DFT results

Q: What does PET-MAD-S 1.6 (machine-learned potential) give for Cd2Mg3S3Se2 (#160)?
A: The enthalpy of formation is -1.28 eV atom⁻¹.

Task: estimate the DFT-r2SCAN result for WHfTiO6 (#149).
Answer: enthalpy of formation -2.88 eV atom⁻¹

Task: estimate the DFT-PBEsol result for AgPt5 (P4/mmm).
Answer: enthalpy of formation 0.01 eV atom⁻¹

Task: estimate the rVV10 result for AuGaTe2 (#156).
Answer: enthalpy of formation -0.03 eV atom⁻¹

Q: What does DFT-PBEsol give for Na2YSbTe4 (#10)?
A: The enthalpy of formation is -0.87 eV atom⁻¹.

Q: What does PET-MAD-S 1.6 (machine-learned potential) give for ScAlN2 (#12)?
A: The enthalpy of formation is -1.75 eV atom⁻¹.

Task: estimate the DFT-HSE06 result for SrAuZn2Ge (I4mm) (remark: doubtful: it includes the strain energy of another functional's geometry).
Answer: enthalpy of formation -0.48 eV atom⁻¹

Task: estimate the PET-OMAD-S (machine-learned potential) result for CdPbPAs (#160).
Answer: enthalpy of formation 0.13 eV atom⁻¹

Q: What does PET-OMAD-S (machine-learned potential) give for TiPdRhGa (I-4m2)?
A: The enthalpy of formation is -0.78 eV atom⁻¹.

Task: estimate the DFT-PBEsol result for Sr3Se2Te (#164).
Answer: enthalpy of formation -1.95 eV atom⁻¹

Q: What does r2SCAN+D3(BJ) give for SrCa5P3At3 (#8) (remark: doubtful: it includes the strain energy of another functional's geometry)?
A: The enthalpy of formation is -1.66 eV atom⁻¹.

Task: estimate the DFT-PBEsol result for L12 AuCu3 (#221).
Answer: enthalpy of formation -0.05 eV atom⁻¹
When it is measured, the formation enthalpy is -26.8 kJ/mol, or -0.0694 eV/atom (L12).

Q: What does WC give for TiGeN2O (Cc)?
A: The enthalpy of formation is -1.22 eV atom⁻¹.

Task: estimate the DFT-PBEsol result for SrAuIn2Ge (I4mm).
Answer: enthalpy of formation -0.50 eV atom⁻¹

Task: estimate the DFT-PBEsol result for MgIn2HfO6 (#146).
Answer: enthalpy of formation -2.38 eV atom⁻¹

Task: estimate the TM result for NaK2Br3 (#139).
Answer: enthalpy of formation -1.85 eV atom⁻¹

Task: estimate the DFT-HSE06 result for Ti3Al5 (Cmmm) (remark: doubtful: it includes the strain energy of another functional's geometry).
Answer: enthalpy of formation -0.43 eV atom⁻¹

Task: estimate the optB86b-vdW result for AgPbCl3 (#6).
Answer: enthalpy of formation -0.96 eV atom⁻¹

Task: estimate the optPBE-vdW result for Mo3WIr2Ni2 (#42).
Answer: enthalpy of formation -0.15 eV atom⁻¹

Task: estimate the SCAN+rVV10 result for Sn2PtS6 (P-3m1).
Answer: enthalpy of formation -0.53 eV atom⁻¹

Task: estimate the SG4 result for In2HgTe2 (#11).
Answer: enthalpy of formation -0.17 eV atom⁻¹

Task: estimate the DFT (LDA) result for In3GaS4 (#160) (remark: doubtful: it includes the strain energy of another functional's geometry).
Answer: enthalpy of formation -0.64 eV atom⁻¹

Task: estimate the LAK result for AgSnGaF6 (#149) (remark: doubtful: it includes the strain energy of another functional's geometry).
Answer: enthalpy of formation -2.49 eV atom⁻¹

Task: estimate the DFT (LDA) result for Sn2ScSbS5 (#160).
Answer: enthalpy of formation -0.92 eV atom⁻¹

Q: What does DFT-HSE06 give for Rb2Cd2H4ClF (#139) (remark: doubtful: it includes the strain energy of another functional's geometry)?
A: The enthalpy of formation is -0.67 eV atom⁻¹.

Q: What does SevenNet-l3i5 (machine-learned potential) give for AlB3P2As2 (P3m1) (remark: doubtful: it relaxed to a cell whose proportions differ from the given one's by over 8%)?
A: The enthalpy of formation is -0.18 eV atom⁻¹.

Task: estimate the DFT (LDA) result for CsLiHgS2 (#119).
Answer: enthalpy of formation -1.04 eV atom⁻¹

Task: estimate the revTPSS result for SnTaNbS6 (Cm) (remark: doubtful: it includes the strain energy of another functional's geometry).
Answer: enthalpy of formation -0.65 eV atom⁻¹

Task: estimate the SevenNet-0 (machine-learned potential) result for GaScN2 (C2/m).
Answer: enthalpy of formation -1.02 eV atom⁻¹

Task: estimate the DFT (LDA) result for Rb2ZrBr6 (#87).
Answer: enthalpy of formation -2.06 eV atom⁻¹

Task: estimate the r2SCAN+rVV10 result for K5AuI4 (#12).
Answer: enthalpy of formation -1.54 eV atom⁻¹

Q: What does DFT-PBEsol give for delafossite copper aluminum oxide (#166)?
A: The enthalpy of formation is -2.11 eV atom⁻¹.